DFT results

Q: What does HSE06 give for a Ge dangling bond back-bonded to three Ge atoms near the nitrided GeO2/Ge(001) interface (0.9 Å into the Ge from interface 1, total charge 0, reaction: Ge• + H2 → Ge-H + H) (remark: one path at one site in one model; not checked against measurements)?
A: The reaction energy ΔE_r with non-interacting reactants and non-interacting products is 1.50 eV.